4H-SiC, substitutional Mg on the Si site paired with a Si-on-C antisite defect (MgSi–SiC), 4H polytype, charge -1, spin 1/2, on the quasi-cubic site of C and the quasi-cubic site of Si, about C3v symmetry, nucleus: C with 3 Si at 1.81 to 1.84 Å and 1 Mg at 2.03 Å, 3.17 Å from the atom with the most spin, mean of 3 alike / r²SCAN on HSE06 geometries (remark: in a test radical the isotropic part was over 25% off the all-electron value) / ¹³C isotropic hyperfine parameter a_iso 27.8 MHz / anisotropic ¹³C HFC A_aniso (A∥ = A_iso + 2A_aniso) 6.50 MHz
cubic diamond (C), substitutional W impurity (WC), charge -1, spin 1/2, about D2d symmetry, nucleus: C with 4 C at 1.52 to 1.55 Å, 3.93 Å from the atom with the most spin, mean of 4 alike / PBEsol on HSE06 geometries / ¹³C isotropic hyperfine parameter a_iso 3.75 MHz / anisotropic ¹³C HFC A_aniso (A∥ = A_iso + 2A_aniso) 0.78 MHz / Voronoi spin population of the atom 0.006 electrons